DFT results

At the PBEsol level, LaHfNO2 (Imma) shows a formation enthalpy of -2.85 eV/atom.

According to BLYP, Ge2 Hf1 Si2 Ti3 (#47) has a formation enthalpy of -0.29 eV/atom.

At the PBE level, Al3 Cu1 La1 (#107) shows a formation enthalpy of -0.49 eV/atom.

At the r2SCAN level, CaIrO3 (I4/mcm) (remark: doubtful: it includes the strain energy of another functional's geometry) shows a formation enthalpy of -1.77 eV/atom.

At the r2SCAN+rVV10 level, Bi1 Ge2 Sb1 Se5 (#160) (remark: doubtful: it includes the strain energy of another functional's geometry) shows a formation enthalpy of -0.25 eV/atom.

At the r2SCAN level, La1 O6 Pb2 Ta1 (#123) shows a formation enthalpy of -2.17 eV/atom.

At the rVV10 level, Mg1 O4 Sn3 (#99) shows a formation enthalpy of -1.67 eV/atom.

At the PBEsol level, Ga1 In1 P1 Sb1 (#12) shows a formation enthalpy of 0.08 eV/atom.